First-principles data

formula & symmetry & system & theory & result \\
\hline
orthorhombic AgLi₂Sb & Cmcm, No. 63 & neutral Ag vacancy (V_Ag), Ag-rich & r²SCAN+rVV10 & defect formation enthalpy ΔH_f 0.64 eV \\
Zr6Sn16RuTaO48 & P-31m & - & r²SCAN & D_calc 6.62 g/cm^3; cohesive energy 5.52 eV/atom \\
orthorhombic AlZn₆LiO₈ & Pmn2₁, No. 31 & - & r²SCAN+rVV10 & G-modulus 44 GPa; Young's modulus (Y) 119 GPa \\
tetragonal ordered Zn₂Ge₀.₇₅Si₀.₂₅O₄ & P4̄m2, No. 115 & - & r²SCAN & computed VBM–CBM gap 2.42 eV \\
orthorhombic InHg₂Sr & Cmcm, No. 63 & - & r²SCAN+rVV10 & enthalpy of formation -0.44 eV/atom \\
Ra2Ba2O(O2)3 & Pmma & - & HSE & computed VBM–CBM gap 3.98 eV \\
orthorhombic bismuthyl nitrate (BiO(NO₃)) & Ibca, No. 73 & - & optB86b-vdW & enthalpy of formation -0.85 eV/atom \\
Cs2InGaF6 & Fm-3m & - & r²SCAN+rVV10 & D_calc 5.07 g/cm^3; decomposition energy ΔE_d (compound minus competing phases) 34 meV per atom; cohesive energy 4.10 eV/atom \\